First-principles data

When ramsdellite MnO₂ is calculated with PBEsol (remark: not the ground state), the net spin moment is 1.0 Bohr magnetons per atom.